DFT results

When Ag on Ru's site in Ru (P63/mmc) is calculated with r²SCAN, the Bader charge of Ag is -0.11 e, the magnetic moment of Ag is 0.0 μB, the relaxation volume is 3.0 Å³ and the shortest Ag-Ru distance is 2.69 Å. When the formation of the HfH2⁺/F⁻ ion pair in electron collisions with free HfH2F molecules is calculated with B2GP-PLYP-D3(BJ)//ωB97X-D3(BJ) (remark: not checked against measurements; a structure keeps a stray imaginary mode), the thermochemical threshold energy at 0 K is 10.75 eV. We ran LAK on r2SCAN geometries on an O atom (bonded to 3 In and 1 Zn; 2.79 Å from the defect) at an O vacancy (charge 0; the missing O was bonded to 4 In; nearest metals In at 2.0 Å, In at 2.1 Å, In at 2.5 Å, In at 2.5 Å and Ga at 3.5 Å) in amorphous InGaZnO4 of low density (5.53 g/cm³) (remark: such values missed their lab check; a learned potential made the glass) and found that its quadrupole coupling C_Q of ¹⁷O is -1.51 MHz. When tantalum (Im-3m) (under (112)[-1-11] shear, all other stress components relaxed) is calculated with r²SCAN, the distance between the Ta-Ta neighbours that the load stretches most (at 0% shear strain) is 3.303 Å, the distance between the Ta-Ta neighbours that the load stretches most (at 1.4% shear strain) is 3.327 Å, the distance between the Ta-Ta neighbours that the load stretches most (at 3.5% shear strain) is 3.365 Å, the distance between the Ta-Ta neighbours that the load stretches most (at 7% shear strain) is 3.426 Å, the distance between the Ta-Ta neighbours that the load stretches most (at 10.5% shear strain) is 3.489 Å and the distance between the Ta-Ta neighbours that the load stretches most (at 14% shear strain) is 3.542 Å. When the etch step (*O)Si(CH3)3 + FNO(g) → (*O)SiF(CH3)2 + CH3(NO)(g) (FNO replacing CH3) on silylated alpha-cristobalite SiO2 (101) surface, 2.4 O-SiMe3 and 2.4 OH per square nanometer (1.63 nm² supercell) is calculated with r2SCAN+rVV10, the zero-point correction to the activation barrier (from the adsorbed state) is 0.04 eV, the zero-point correction to the transition-state energy (relative to the separated reactants) is 0.05 eV, the zero-point correction to the adsorption energy before reaction is 0.02 eV and the zero-point correction to the reaction energy (from the separated reactants to the separated products) is 0.04 eV. When an isolated neutral He–Lu atom pair (lowest-energy electronic solution found, interaction potential in units of the bare nucleus–nucleus Coulomb energy) is calculated with scalar-relativistic r2SCAN (remark: not checked against measurements), the screening function (0.1 Å apart) is 0.434, the screening function (0.125 Å apart) is 0.372, the screening function (0.15 Å apart) is 0.320, the screening function (0.2 Å apart) is 0.238, the screening function (0.25 Å apart) is 0.180 and the screening function (0.3 Å apart) is 0.140. When the jump of one solute Mn atom into a neighboring Ir vacancy in Ir (Fm-3m) (2.72 Å jump with fractional vector 0, 0.5, 0.5) is calculated with PBEsol + a wind-force scattering model (remark: the same calculation in r2SCAN missed its lab check; its sign is often wrong in transition metals), the electron-wind coefficient K, the wind's effective charge times the resistivity (negative if pushed along the electron flow) (current along the jump) is 29 μΩ cm. We ran RPBE on rescaled PBEsol geometries on a free-standing 0.9 nm thick (111) film of Pt (Fm-3m) (4 atomic layers, 300 K, current along [1-21]) (remark: not checked against measurements) and found that its ballistic conductance per width is 20.9 G₀/nm, its ballistic conductance per cross-sectional area is 1.75 ×10¹⁵ S/m², its ratio to the bulk's ballistic conductance per area is 0.860 and its ratio to the bulk's conductivity (at the same constant relaxation time) is 0.790. When an ordered monolayer of the phosphonic acid C8H19O3P (R-PO(OH)2 → RPO3H* + ½ H2, R = octyl) on bare Cu(100) surface (4.51 molecules/nm², 2 per cell) is calculated with optB88-vdW on rev-vdW-DF2 geometries (remark: not checked against measurements), the reaction energy per molecule (from the uncoated surface and the gas, negative if favourable) is -2.75 eV. When substitutional Ag at a top-layer Al site of the Al-terminated Al3Ti(110) surface is calculated with r2SCAN+rVV10 on rescaled rev-vdW-DF2 geometries (remark: the same calculation in rev-vdW-DF2 missed its lab check on pure metals), the substitution energy (Ag taken from solid Ag, Al returned to solid Al) is 0.69 eV and the segregation energy (from the like site 5.4 Å deep, negative if this site is favored) is -0.47 eV. When an O atom (bonded to 2 In, 1 Ga and 1 Zn; 3.80 Å from the defect) at an O vacancy (charge 0; the missing O was bonded to 1 In, 1 Ga and 1 Zn; nearest metals Zn at 1.5 Å, Ga at 1.6 Å, In at 2.5 Å, Ga at 3.1 Å and Ga at 3.1 Å) in amorphous In-Ga-Zn oxide (In:Ga:Zn = 1:3:2) is calculated with HSE06 on r2SCAN geometries (remark: such values missed their lab check; a learned potential made the glass; the sign means little, as η is near 1), the quadrupole coupling C_Q of ¹⁷O is -3.07 MHz. We ran r2SCAN + Boltzmann transport with a constant mean free path on fluorite-type In2Au (crystal structure from r2SCAN) (remark: not checked against measurements) and found that its transverse orbital magnetoresistance Δρ/ρ (averaged over three axes, with field times mean free path at 100 T nm) is 1.0 %, its transverse orbital magnetoresistance Δρ/ρ (averaged over three axes, with field times mean free path at 1000 T nm) is 31 %, its longitudinal orbital magnetoresistance Δρ/ρ (averaged over three axes, with field times mean free path at 100 T nm) is 0.63 % and its longitudinal orbital magnetoresistance Δρ/ρ (averaged over three axes, with field times mean free path at 1000 T nm) is 17 %. We ran scalar-relativistic r2SCAN on an isolated pair of neutral Sn and Os atoms (lowest electronic state found, the interaction energy over the bare nuclei's repulsion) (remark: not checked against measurements) and found that its screening function (0.4 Å apart) is 0.0608, its screening function (0.45 Å apart) is 0.0474, its screening function (0.5 Å apart) is 0.0377, its screening function (0.6 Å apart) is 0.0248, its screening function (0.7 Å apart) is 0.0166 and its screening function (0.8 Å apart) is 0.0111. When Al on the W site at the coincidence interface between tetragonal WSi2(110) and Ti-terminated TiN(111) (most stable site, solute coverage 1 atom per 0.71 nm², 4:9 coincidence cell, 0.2° rotation, TiN strained 1.2% and 0.4%) is calculated with r²SCAN (remark: an idealized interface, with no sites tried inside the TiN), the shortest Al-Si distance from the solute is 2.43 Å, the shortest Al-Ti distance from the solute is 2.63 Å, the shortest Al-W distance from the solute is 2.95 Å, the Bader charge of the Al solute is 1.33 e, the Hirshfeld magnetic moment of the Al solute is 0.00 μB and the Voronoi volume of the Al solute is 14.4 Å³. When HfCl4 adsorbed on a full inhibitor layer of ethanol (bound by EtOH → C2H5O* + ½ H2; 6.7 per nm²), less one molecule per cell, on bare W(110) (1.48 nm² cell, gas at 10 Pa) is calculated with transition-state theory on r2SCAN+rVV10 (remark: not checked against measurements; it binds more strongly between the inhibitors; rates may be too high at low temperature; the reference layer relaxed to a lower form; with estimated vibrations), the log10 of the equilibrium fractional coverage by the intact molecule, ignoring reactions (250 °C) is -9.7. We ran r2SCAN+rVV10 on a free-standing (010) film of 4 cation layers cut from antipolar orthorhombic (Pbca) Hf0.5Zr0.5O2 (indexed on a 10.0 × 5.2 × 5.1 Å cell, Hf and Zr in alternate planes, bare) (remark: not checked against measurements) and found that its polar displacement of the cations relative to the anions in the film's middle (in-plane magnitude) is 0.152 Å and its polar displacement of the cations relative to the anions in the film's middle (out-of-plane magnitude) is 0.007 Å. We ran r²SCAN on Al3Ru4B2 (P4/mmm) (crystal structure from r2SCAN) and found that its product ρλ of resistivity and mean free path (constant mean free path, along a) is 29.0 ×10⁻¹⁶ Ω m², its product ρλ of resistivity and mean free path (constant mean free path, along c) is 14.3 ×10⁻¹⁶ Ω m² and its product ρλ of resistivity and mean free path (constant mean free path, from the conductivity's mean over directions) is 21.6 ×10⁻¹⁶ Ω m². We ran r2SCAN ΔSCF on P on Si's site next to a vacancy of N in β-Si3N4 (P63/m) (charge +2, on the N site with 3 Si at 1.73 to 1.74 Å, atom: P with 3 N at 1.68 to 1.72 Å, part of the defect) (remark: such values missed their lab check, which had only other elements) and found that its core-level P 2p binding-energy shift (relative to P on Si's site at charge +1) is -1.00 eV, its initial-state part of the P 2p shift (relative to P on Si's site at charge +1) is -0.52 eV and its final-state (screening) part of the P 2p shift (relative to P on Si's site at charge +1) is -0.48 eV. When pyrite-type rhodium diselenide (crystal structure from r2SCAN) is calculated with r2SCAN + Boltzmann transport with a constant mean free path (remark: not checked against measurements), the transverse orbital magnetoresistance Δρ/ρ (averaged over three axes, with field times mean free path at 100 T nm) is 2.0 %, the transverse orbital magnetoresistance Δρ/ρ (averaged over three axes, with field times mean free path at 1000 T nm) is 35 %, the longitudinal orbital magnetoresistance Δρ/ρ (averaged over three axes, with field times mean free path at 100 T nm) is 1.0 % and the longitudinal orbital magnetoresistance Δρ/ρ (averaged over three axes, with field times mean free path at 1000 T nm) is 20 %. We ran HSE on a Ru interstitial in B-tantalum pentoxide and found that its distance from the Ru atom to its nearest neighbour, O (charge +6) is 1.78 Å, its distance from the Ru atom to its nearest neighbour, O (charge +5) is 1.89 Å, its distance from the Ru atom to its nearest neighbour, O (charge +4) is 1.90 Å, its distance from the Ru atom to its nearest neighbour, O (charge +3) is 1.97 Å, its distance from the Ru atom to its nearest neighbour, O (charge +2) is 2.04 Å and its distance from the Ru atom to its nearest neighbour, O (charge 0) is 2.00 Å. When the gas-phase reaction Zr(OH)(OMe)3 → Zr(OH)(OMe)2 + OMe is calculated with a collision-limit estimate on r2SCAN-D4//PBE0-D3(BJ) (remark: not checked against measurements), the log10 of an upper bound on the high-pressure rate constant in s⁻¹ (200 °C) is -30.0, the log10 of an upper bound on the high-pressure rate constant in s⁻¹ (300 °C) is -21.3 and the log10 of an upper bound on the high-pressure rate constant in s⁻¹ (400 °C) is -15.2. We ran transition-state theory on PBE0-D3(BJ) on the gas-phase reaction Nb(OMe)5 + H2O → Nb(OH)(OMe)4 + MeOH (remark: not checked against measurements; the saddle lies below the separated products; the reactants first form a complex; the barrier from the reactants' complex may be much higher) and found that its log10 of the rate per molecule in s⁻¹ under 100 Pa of the co-reactant (200 °C) is 3.4, its log10 of the rate per molecule in s⁻¹ under 100 Pa of the co-reactant (300 °C) is 3.1 and its log10 of the rate per molecule in s⁻¹ under 100 Pa of the co-reactant (400 °C) is 2.9. We ran r²SCAN on an O atom (bonded to 3 Ga at 1.85 to 1.87 Å) in amorphous oxide of Ga and Zn in the atomic ratio 1:1 (undefected host, quenched structure no. 2) (remark: such values missed their lab check; a learned potential made the glass) and found that its quadrupole coupling C_Q of ¹⁷O is 4.82 MHz and its field-gradient asymmetry η is 0.65. We ran r²SCAN on an O atom (bonded to 1 In and 2 Ga; 3.61 Å from the defect) at interstitial H (charge +1; as a hydroxyl; nearest metals In at 2.5 Å, In at 2.7 Å, In at 2.7 Å, In at 2.9 Å and In at 3.0 Å) in amorphous In-Ga oxide (In:Ga = 3:1) (remark: not checked against measurements; a learned potential made the glass; includes a lasting rearrangement of the glass; without the cell's charged background, about 0.2 eV higher per unit of positive charge; with the core hole its sign may differ) and found that its initial-state O 1s binding-energy shift (relative to its element's mean in the defect-free film) is -0.47 eV and its initial-state O 1s binding-energy shift (relative to the same atom without the defect) is 0.18 eV.